Calculated properties

PET-OMat-S (machine-learned potential) predicts that PtCuCa2N (No. 123) has a lowest optical phonon at the zone centre (negative if imaginary) of 35.62 cm⁻¹.

GGA-PBEsol gives FeMn5 (No. 189) a lowest optical phonon at the zone centre (negative if imaginary) of 132.4 cm⁻¹.

SevenNet-0 (machine-learned potential) predicts that Mn2PtGe (P4/mmm) (-3.6% uniaxial strain along [100]) has a lowest optical phonon at the zone centre (negative if imaginary) of -55.68 cm⁻¹.

GGA-PBEsol gives HgCaI2 (No. 166) (ε_biax = +1.5% in the (11-20) plane) a lowest optical phonon at the zone centre (negative if imaginary) of 15.63 cm⁻¹, a mean electronic relative permittivity of 4.056 and a long-wavelength refractive index (mean over directions) of 2.014.

r²SCAN gives Ca3SSe2 (No. 164) a lowest optical phonon at the zone centre (negative if imaginary) of 99.02 cm⁻¹, a mean lattice thermal conductivity at 300 K of 8.926 W/(m K), a lattice thermal conductivity across the c axis at 300 K of 9.344 W/(m K), a lattice thermal conductivity along the c axis at 300 K of 8.089 W/(m K) and a mean lattice thermal conductivity at 300 K with a single isotope of each element of 9.466 W/(m K).

r2SCAN+D3(BJ) gives 1T-PtSe2 (P-3m1) (+1% uniaxial strain along [11-20]) a lowest optical phonon at the zone centre (negative if imaginary) of 174.0 cm⁻¹.

PET-OMAD-S (machine-learned potential) predicts that magnesium boronitride (Mg3BN3) (No. 123) (uniaxial strain ∥ [001]: +2%) has a lowest optical phonon at the zone centre (negative if imaginary) of 166.6 cm⁻¹.

GGA-PBEsol gives SrIn2O4 (Pnma) (+2.4% uniaxial strain along [001]) a lowest optical phonon at the zone centre (negative if imaginary) of 67.32 cm⁻¹, a mean electronic relative permittivity of 4.707 and a long-wavelength refractive index (mean over directions) of 2.169.

GGA-PBEsol predicts that AlV2 (No. 63) (ε_biax = +1% in the (010) plane) has a lowest optical phonon at the zone centre (negative if imaginary) of 149.9 cm⁻¹.

SevenNet-l3i5 (machine-learned potential) predicts that GaHf2C (No. 166) (uniaxial strain ∥ [11-20]: -0.75%) has a lowest optical phonon at the zone centre (negative if imaginary) of 102.5 cm⁻¹.

GGA-PBEsol predicts that Au3In (Pm-3m) has a lowest optical phonon at the zone centre (negative if imaginary) of 54.64 cm⁻¹.

GGA-PBEsol gives Ag2LaSrAs2 (No. 164) a lowest optical phonon at the zone centre (negative if imaginary) of 75.49 cm⁻¹.

r2SCAN+rVV10 gives ordered TlGaS1.5Se0.5 (No. 8) a lowest optical phonon at the zone centre (negative if imaginary) of 34.52 cm⁻¹.

r²SCAN predicts that ordered Hg0.2Mg0.8Se0.4Te0.6 (No. 160) has a lowest optical phonon at the zone centre (negative if imaginary) of 19.66 cm⁻¹.

PET-MAD-S 1.6 (machine-learned potential) predicts that Zr2N2O (No. 139) has a lowest optical phonon at the zone centre (negative if imaginary) of 160.3 cm⁻¹, a mean lattice thermal conductivity at 300 K of 20.31 W/(m K), a lattice thermal conductivity across the c axis at 300 K of 23.64 W/(m K), a lattice thermal conductivity along the c axis at 300 K of 13.63 W/(m K) and a mean lattice thermal conductivity at 300 K with a single isotope of each element of 20.60 W/(m K).

GGA-PBEsol predicts that Zn2CdBeS4 (No. 160) (ε_biax = +3% in the (0001) plane) has a lowest optical phonon at the zone centre (negative if imaginary) of 44.15 cm⁻¹, a mean electronic relative permittivity of 5.985, a long-wavelength refractive index (mean over directions) of 2.446 and a birefringence (extraordinary less ordinary index) of -0.004.